DFT results

SrCu5In [I-4m2] | r2SCAN | mean Bader charge (Sr) 1.31 e | mean Bader charge (Cu) -0.29 e | mean Bader charge (In) 0.16 e
Ti3Au2Al3 intermetallic [No. 47] | r2SCAN | mean Bader charge (Ti) 1.09 e | mean Bader charge (Au) -2.42 e | mean Bader charge (Al) 0.52 e